Calculated properties

B3LYP-D4/C-PCM with no outer waters gives [VF$_{4}$(H$_{2}$O)$_{2}$] in water (octahedral, one unpaired electron) a maximum harmonic vibrational wavenumber of 3810 cm-1.
B3LYP-D4/C-PCM with no outer waters predicts that aqueous [Cu(NH2OH)2(H2O)]⁺ (T-shaped, singlet, ligand bound by 2 amine N, protonated at O on N ×2; ligand, in any protonation state: hydroxylamine) has a maximum harmonic vibrational wavenumber of 3842 cm-1.
B3LYP-D4/C-PCM with no outer waters predicts that aqueous [RhCl2(H2O)4]⁺ (octahedral, singlet) has a maximum harmonic vibrational wavenumber of 3774 cm-1.
B3LYP-D4/C-PCM with no outer waters predicts that [HfF(OH)$_{3}$(H$_{2}$O)$_{2}$] in water (distorted octahedral singlet complex) has a maximum harmonic vibrational wavenumber of 3854 cm-1.
B3LYP-D4/C-PCM with no outer waters predicts that aqueous [Ga(C2H3O2)2(H2O)4]⁺ (octahedral, singlet, ligand bound by 2 carboxyl O; ligand, in any protonation state: acetate) has a maximum harmonic vibrational wavenumber of 3797 cm-1.
B3LYP-D4/C-PCM with no outer waters gives the singly charged C$_{5}$H$_{8}$NO$_{4}$ anion in the aqueous phase (singlet, protonated at amine N; ligand, in any protonation state: L-glutamate) a maximum harmonic vibrational wavenumber of 3516 cm-1.
B3LYP-D4/C-PCM with no outer waters predicts that aqueous [MoCl(OH)2(H2O)3] (octahedral, quartet) has a maximum harmonic vibrational wavenumber of 3811 cm-1.
B3LYP-D4/C-PCM with no outer waters gives [WO(C$_{4}$H$_{4}$O$_{5}$)(OH)$_{2}$] in water (distorted octahedral, singlet, ligand bound by 1 alcohol O and 2 carboxyl O, protonated at carboxyl O; ligand, in any protonation state: L-malate) a maximum harmonic vibrational wavenumber of 3768 cm-1.